Simulation summary

We ran DFT (r2SCAN) on tetragonal Ta2CuAl5 (No. 123) and found that its unit-cell parameter a is 3.805 Å and its cell length c is 8.544 Å.
When bismuth on the arsenic site in wurtzite GaAs (No. 186) (site fraction 1/24) is calculated with DFT (r2SCAN), the unit-cell parameter a is 4.011 Å, the cell length c is 6.618 Å, the mean distance between the dopant and its 4 nearest neighbours is 2.648 Å and the volume change per atom is 1.444 %.
We ran hybrid DFT (HSE06) on Sb substituting for Ge (site 1 of 2) in Al2Ge2O7 (P21/m) (1 in 8) and found that its unit-cell parameter a is 4.924 Å, its lattice constant b is 6.877 Å, its cell length c is 7.682 Å, its mean distance between the dopant and its 4 nearest neighbours is 1.989 Å and its volume change per atom is 1.496 %.
When trigonal Ga3BAs4 (No. 156) is calculated with DFT (r2SCAN), the unit-cell parameter a is 3.846 Å and the cell length c is 12.80 Å.
We ran DFT (r2SCAN) on In substituting for Pd (site 2 of 2) in PtPd3Te8 (P-3m1) (1 in 9) and found that its unit-cell parameter a is 4.077 Å, its cell length c is 21.48 Å, its mean distance between the dopant and its 6 nearest neighbours is 2.938 Å and its volume change per atom is 1.907 %.
When scheelite LuPO4 is calculated with DFT (r2SCAN), the unit-cell parameter a is 4.763 Å and the cell length c is 11.00 Å.
We ran DFT (r2SCAN) on monoclinic In3Al3As4Sb2 (No. 3) and found that its unit-cell parameter a is 6.060 Å, its lattice constant b is 6.046 Å and its cell length c is 9.520 Å.
When cadmium on the magnesium site (next to 1 Mg, 3 Ru and 12 Zn) in trigonal Mg3RuZn8 (No. 156) (site fraction 1/9) is calculated with DFT (r2SCAN), the unit-cell parameter a is 5.059 Å, the cell length c is 8.121 Å, the mean distance between the dopant and its 16 nearest neighbours is 2.971 Å and the volume change per atom is 0.279 %.